YNiSb (F-43m) by HISS => computed VBM–CBM gap 0.45 eV